Simulation summary

We ran MACE-MPA-0 (machine-learned potential) on Ge6Se5Te (C2/m) (uniaxially strained by +1% along [010]) and found that its E_strain is 0.388 meV/atom and its uniaxial stress σ (positive in tension) is 0.523 GPa.
We ran MACE-MPA-0 (machine-learned potential) on Ba2YInAg2S2Se4 (C2/m) (under uniaxial strain of +1.5% in the [100] direction, other dimensions fixed) and found that its E_strain is 1.072 meV/atom and its uniaxial stress σ (positive in tension) is 0.862 GPa.